DFT results

We ran MACE-MPA-0 (machine-learned potential) on AgAuIn2O4 (silver gold indium oxide) (P-6m2) (remark: without LO-TO splitting) and found that its highest-frequency Γ mode without LO–TO splitting is 558 1/cm.
When a neutral interstitial lithium atom in strontiofluorite (SrF2) (supercell size: 24 atoms, chemical potential limit: F-rich) is calculated with PBEsol, the energy of formation is 2.60 eV.
When CdGeFe4O8 (F-43m) is calculated with SCAN, the average DOS within approximately ±0.4 eV of the Fermi level is 0.364 states/eV per atom, the spin polarisation near the Fermi level is -98.23 % and the maximum atom-resolved spin moment is 3.927 μB.
When the (100) surface of InAlO3 (C2/m) (18.9 Å film) is calculated with WC, the E_vac − E_VBM is 6.73 eV.